First-principles data

PBE0-D3(BJ) on r2SCAN+rVV10 geometries predicts that the reaction Si-O + H2O → Si-OH + H-O of one molecule with one Si-O bond in amorphous porous organosilicate (SiCOH) with a 2:3 molar ratio of methyl groups to silicon (Si27C18O45H54 structural model) (site selected as typical, Si–O distance 1.63 Å, first shell of 3 O and 1 C for the attacked Si and 2 Si for the leaving O, Si–O–Si = 134°) (remark: not checked against measurements; the glass is a bond-switching model) has an E(pre-reaction complex) − E(empty glass) − E(free molecule) of -0.35 eV. r2SCAN+rVV10 gives the reaction Si-C + HF → Si-F + H-C of one molecule with one Si-C bond in amorphous SiCN:H with a hydrogen content of 39 at.% (simulation cell Si36N22C28H54) (a single typical 1.89 Å bond between the attacked Si (bound to 3 N, 1 C) and the leaving C (bound to 2 H, 2 Si, angles to the bond 107°, 110°, 115°)) (remark: not checked against measurements; the glass is a bond-switching model) an E(pre-reaction complex) − E(empty glass) − E(free molecule) of -0.41 eV.